DFT results

crystal  space group  case  theory  calculated band gap [eV]
NiCuAl2  P4/mmm  -  HSE06  0.00
BrI  Cmcm  relaxed from Cmcm  HSE06+D3(BJ)  1.74
Ti2TaAl  P4/mmm  -  r2SCAN  0.00
CaGe2Te3  Immm  -  HSE06  1.17